{"formula": "orthorhombic NiAuSn8", "sg": "C222", "case": "-3% biaxial (001) strain at constant perpendicular cell length", "xc": "DFT (r2SCAN)", "mean nearest-neighbour distance [Å]": 2.691, "minimum first-shell distance around Sn [Å]": 2.655, "largest Sn–ligand distance in the first coordination shell [Å]": 3.259}